Calculated properties

| Crystal | Functional | Nearest-neighbor O distance at the lowest-energy site [Å] | z_ad − z_top(clean) at the lowest-energy site [Å] | QTAIM (Bader) charge at the minimum-energy site [e] | Adatom local spin magnetic moment, magnitude, by Hirshfeld analysis at the energetically most favourable site [μB] |
|---|---|---|---|---|---|
| lone C ad-atom directly on MgO(100), with no layer in between | r2SCAN+rVV10 | 1.41 | 1.28 | -0.30 | 1.25 |